## Rb2PdF5 (space group P4/mmm), at 2.5 gigapascals
HSE12s results
density of states within about 0.2 eV of the Fermi energy: 0.053 states/eV per atom

## HfTi3CN3 (space group Pm-3m)
BEEF-vdW results
density of states within about 0.2 eV of the Fermi energy: 0.371 states/eV per atom